Computed values

Q: What does r2SCAN meta-GGA give for a neutral silicon vacancy (VSi) in CsCl-type OsSi (32-atom simulation cell)?
A: The mean outward displacement of first-shell atoms from the defect site is 0.053 Å and the largest displacement magnitude among host-lattice atoms is 0.088 Å.

Q: What does r2SCAN meta-GGA give for a neutral scandium vacancy (VSc) (next to 2 B, 2 Br and 2 Cl) in monoclinic Sc4BBrCl4 (C2/m, No. 12) (30-atom simulation cell)?
A: The mean outward displacement of first-shell atoms from the defect site is 0.098 Å and the largest displacement magnitude among host-lattice atoms is 0.154 Å.